Compound & Space group & Case & Functional & Result \\
\hline
Rh2HfSn & #139 & - & DFT (r2SCAN) & ρ 12.52 g/cm³; energy of cohesion 5.96 eV atom⁻¹; density of states at the Fermi level 0.296 per eV per atom \\
Hf6Pd16Ge7 & #225 & - & DFT (LDA) & mean atomic volume 15.3 Å³/atom \\
BaTi30Mo6N39 & #162 & - & DFT (r2SCAN) & ρ 5.76 g/cm³; formation energy ΔEcp relative to the most competing phases 34 meV atom⁻¹; energy of cohesion 6.42 eV atom⁻¹; density of states at the Fermi level 0.36 per eV per atom \\
Ag5In2O6 & #162 & - & DFT (r2SCAN) & formation energy per atom -0.80 eV atom⁻¹ \\
Ag2Hg2NiF18 & P-3 & - & r2SCAN+rVV10 & formation energy per atom -1.24 eV atom⁻¹ \\
paratellurite (TeO2) & - & (101) slab & DFT (r2SCAN) & ionisation energy 6.35 eV \\
Cs2Ba2HfNb2O10 & #42 & - & DFT (r2SCAN) & net spin moment 0.00 Bohr magnetons per atom \\
In32GeBi30Te & Cm & - & r2SCAN+rVV10 & formation energy per atom -0.02 eV atom⁻¹ \\